First-principles data

compound & space group & case & theory & remark & formation energy [eV] \\
\hline
Si$_3$Ge$_5$ & Pmm2 & neutral vacant Ge site (Va$_{\mathrm{Ge}}$) (site 2 of 4), under +0.75% of biaxial strain in the (100) plane ({110} on the underlying cubic axes), 32-atom cell, Ge-rich & DFT-PBEsol & doubtful & 2.67 \\
bixbyite In2O3 & Ia-3 & neutral In vacancy (site 1 of 2), 40-atom cell, O-rich & MACE-MPA-0+D3(BJ) (machine-learned potential) & - & 3.59 \\
NbTi$_2$CN$_2$ & P3m1 & neutral vacant Ti site (Va$_{\mathrm{Ti}}$) (next to 6 N), 24-atom cell, from the pure elements & DFT-r2SCAN & - & 3.51 \\
TiSiC$_2$ & R3m & neutral C self-interstitial (C$_{\mathrm{i}}$), 28-atom cell, from the pure elements & SCAN & doubtful: it includes the strain energy of another functional's geometry & 2.10 \\
Zn$_3$MgO$_4$ & Cm & neutral vacant O site (Va$_{\mathrm{O}}$) (site 4 of 8), 32-atom cell, from the pure elements & MACE-MPA-0 (machine-learned potential) & - & 4.84 \\
Sb$_4$Te$_5$Se & P1 & neutral Se on the Te site (Se$_{\mathrm{Te}}$) (site 5 of 5), 30-atom cell, from the pure elements & PBE+D3(BJ) & - & -0.21 \\
Al$_2$GaN$_3$ & P6$_3$mc & neutral vacant Al site (Va$_{\mathrm{Al}}$) (site 2 of 2), 48-atom cell, from the pure elements & DFT (LDA) & doubtful: it includes the strain energy of another functional's geometry & 9.70 \\
zincblende SiSn & - & neutral vacant Sn site (Va$_{\mathrm{Sn}}$), 32-atom cell, Sn-rich & PBE+rVV10L & doubtful: it includes the strain energy of another functional's geometry & 2.91 \\
Ti$_3$NbO$_8$ & Pmm2 & neutral vacant O site (Va$_{\mathrm{O}}$) (site 5 of 6), 24-atom cell, from the pure elements & DFT-PBEsol & - & 5.46 \\
Ge$_3$Si$_3$N$_8$ & P$\bar{6}$ & neutral O at an interstitial site (O$_{\mathrm{i}}$), 28-atom cell, from the pure elements & MACE-MPA-0 (machine-learned potential) & - & 1.66 \\
MoSSe & P3m1 & neutral S vacancy (site 2 of 4), 36-atom cell, from the pure elements & MACE-MPA-0+D3(BJ) (machine-learned potential) & - & 3.11 \\
MoVSTe$_3$ & P3m1 & neutral vacant Te site (Va$_{\mathrm{Te}}$) (site 1 of 3), 24-atom cell, from the pure elements & DFT (LDA) & doubtful: it includes the strain energy of another functional's geometry & 1.34 \\
open-framework Si (Si24) & - & neutral vacancy (Va$_{\mathrm{Si}}$) (site 3 of 3), 36-atom cell, from the pure elements & EDIP (force field) & - & 2.44 \\
TiSiO4 & F-43m & neutral Ti interstitial, 24-atom cell, from the pure elements & DFT-r2SCAN & doubtful: it includes the strain energy of another functional's geometry & 2.24 \\
CoRu$_3$Y$_2$ & R$\bar{3}$m & neutral vacant Ru site (Va$_{\mathrm{Ru}}$), 24-atom cell, from the pure elements & MACE-MPA-0 (machine-learned potential) & - & 1.71 \\
hcp Hf & P63/mmc & neutral H interstitial, 36-atom cell, from the pure elements & vdW-DF-cx & doubtful: it includes the strain energy of another functional's geometry & -0.44 \\
ZrTe$_2$ & P$\bar{3}$m1 & neutral vacant Zr site (Va$_{\mathrm{Zr}}$), 27-atom cell, Te-rich & DFT (LDA) & - & 1.75 \\
Ti$_3$ZrTe$_4$P$_2$ & - & neutral vacant P site (Va$_{\mathrm{P}}$) (next to 4 Ti and 2 Zr) in a sheet, 20-atom cell, from the pure elements & PET-MAD-S 1.6 (machine-learned potential) & - & 4.25 \\
A15 Zr3Sn & Pm-3n & neutral Sn vacancy, 32-atom cell, Sn-rich & DFT-r2SCAN & - & 4.41 \\
ZrHf$_2$S$_6$ & - & neutral vacant Zr site (Va$_{\mathrm{Zr}}$) in a sheet, 36-atom cell, from the pure elements & PET-OMat-S (machine-learned potential) & - & 6.98 \\
In2GaAlO6 & P-6m2 & neutral O vacancy (next to 1 Ga and 3 In), 30-atom cell, from the pure elements & DFT (LDA) & doubtful: it includes the strain energy of another functional's geometry & 4.78 \\
LiSbSn$_2$O$_6$ & R3 & neutral Li on the Sn site (Li$_{\mathrm{Sn}}$) (site 1 of 2), 30-atom cell, from the pure elements & DFT-r2SCAN & doubtful: it includes the strain energy of another functional's geometry & -0.19 \\
MoTaS$_4$ & P$\bar{3}$m1 & neutral vacant S site (Va$_{\mathrm{S}}$) (site 1 of 4), 36-atom cell, from the pure elements & DFT (LDA) & doubtful: it includes the strain energy of another functional's geometry & 3.38 \\
BaSr3F8 & Pm-3m & neutral F vacancy, 24-atom cell, from the pure elements & SevenNet-l3i5 (machine-learned potential) & - & 6.19 \\
AlZnSc$_2$ & Fm$\bar{3}$m & neutral vacant Zn site (Va$_{\mathrm{Zn}}$), 32-atom cell, from the pure elements & AM05 & doubtful: it includes the strain energy of another functional's geometry & 1.84 \\
W$_3$TaGeSi$_7$ & Cm & neutral vacant Si site (Va$_{\mathrm{Si}}$) (site 6 of 7), 36-atom cell, from the pure elements & r2SCAN+SOC & doubtful: it includes the strain energy of another functional's geometry & 2.81 \\
HfTiCN & R3m & neutral O at an interstitial site (O$_{\mathrm{i}}$), 28-atom cell, from the pure elements & MS2 & doubtful: it includes the strain energy of another functional's geometry & 0.40 \\
Sn$_3$PbO$_8$ & Cmmm & neutral vacant O site (Va$_{\mathrm{O}}$) (site 2 of 3), 24-atom cell, from the pure elements & vdW-DF-cx & - & 2.37 \\
TiZrNO & R3m & neutral vacant Ti site (Va$_{\mathrm{Ti}}$), 28-atom cell, from the pure elements & DFT (LDA) & doubtful: it includes the strain energy of another functional's geometry & 1.73 \\
Ge$_2$SiN$_4$ & Pm & neutral Si on the Ge site (Si$_{\mathrm{Ge}}$) (site 2 of 4), 28-atom cell, from the pure elements & r2SCAN+D3(BJ) & doubtful: it includes the strain energy of another functional's geometry & -2.92 \\
Ru$_6$MoW & P$\bar{6}$m2 & neutral vacant Ru site (Va$_{\mathrm{Ru}}$) (site 1 of 2), 24-atom cell, from the pure elements & MACE-MPA-0 (machine-learned potential) & - & 2.79 \\
GeSi$_4$ & Cm & neutral vacant Ge site (Va$_{\mathrm{Ge}}$) (site 2 of 2), 30-atom cell, Ge-rich & DFT-PBEsol & - & 3.29 \\